DFT results

Co (P63/mmc), cleavage through a sheet of interstitial H in the (0001) plane, 38.25 H per nm² or 2 per primitive cell of the plane, neutral cell, cut between atomic planes 1.98 Å apart
functional: r2SCAN on rescaled PBEsol geometries
remark: not checked against measurements
relaxed work of separation (both faces together): 0.686 J/m²